Simulation summary

1. silicon(IV) oxide in #43: GGA-PBE total magnetic moment per atom 0.00 μB per atom
2. LaN4PTh in #11: r²SCAN+rVV10 average volume per atom 14.4 Å^3/atom
3. CaV2O6 in C2/m: r²SCAN+U formation energy per atom -2.69 eV/atom [observed: formation enthalpy = -2329.3 kJ/mol (single crystal, 298 K)]
4. BiI4Li3Se in #164: r²SCAN+D4 total magnetic moment per atom 0.00 μB per atom
5. Cr2O4Rh in #227: r²SCAN total magnetic moment per atom 0.43 μB per atom
6. CuH2K in #140: r²SCAN+rVV10 total magnetic moment per atom 0.00 μB per atom
7. NiSn2 in Pa-3: GGA-PBE formation energy per atom -0.05 eV/atom
8. LaVO3 in C2/c: r²SCAN+U+rVV10 mass per unit volume 6.59 g/cm^3